DFT results

cubic diamond (C), substitutional Sc atom, q = -1, defect density 1×10²⁰ cm⁻³, RTA at 300 K, without phonon-carrier scattering; r2SCAN + T-matrix and Boltzmann transport (remark: this method missed its lab check on dopants that give free carriers; may not be converged in the phonon mesh); frequency below which phonons carry 50% of the heat: 9.7 THz; mean free path below which phonons carry 50% of the heat: 180 nm
4H-CSi, substitutional Fe on the C site, polytype 4H, Fe relaxed away from the quasi-cubic C position, resembling a vacancy–interstitial pair, 1×10²⁰ neutral defects per cm³, at 300 K in the relaxation time approximation; PBEsol (partly with r2SCAN force constants) + T-matrix and Boltzmann transport (remark: the same calculation in r2SCAN missed its lab check; from a small supercell, whose images affect the defect strongly); frequency below which phonons carry 50% of the heat: 2.3 THz; mean free path below which phonons carry 50% of the heat: 1600 nm
rhombohedral GaInO4Zn in R3m, substitutional Hf on the Ga site, ordered structure, +1 charge state, defect concentration 1×10²⁰ cm⁻³, 300 K, RTA, electron-phonon scattering neglected; r2SCAN + T-matrix and Boltzmann transport (remark: this method missed its lab check on dopants that give free carriers; the defect's scattering is probably a little low; the real, disordered material conducts heat much less well); frequency below which phonons carry 50% of the heat: 1.5 THz; mean free path below which phonons carry 50% of the heat: 220 nm
GaN, substitutional Cl on the N site, q = +2, defect density 1×10²⁰ cm⁻³, RTA at 300 K, without phonon-carrier scattering; PBEsol (partly with r2SCAN force constants) + T-matrix and Boltzmann transport (remark: the same calculation in r2SCAN missed its lab check on dopants that give free carriers; the defect's scattering is probably a little low); frequency below which phonons carry 50% of the heat: 2.0 THz; mean free path below which phonons carry 50% of the heat: 980 nm